Computed values

compound & symmetry & system & experimental value & functional & result \\
\hline
Pd$_6$Se & R-3m & - & - & PET-OMat-S (machine-learned potential) & volume 16 Å³/atom \\
selenium(IV) oxide & Pmc2$_1$ & +1.5% biaxial strain in (100), no Poisson relaxation & unstrained SeO2 (P42/mbc): refractive index 1.76 (at 589 nm) & r2SCAN+D3(BJ) & onset of strong absorption (10 per μm) 4.464 eV; reflectance at 589 nm 13.26 %; refractive index at 589 nm 2.145; extinction coefficient at 589 nm 0.000; refractive index at 193 nm 2.193; extinction coefficient at 193 nm 1.367 \\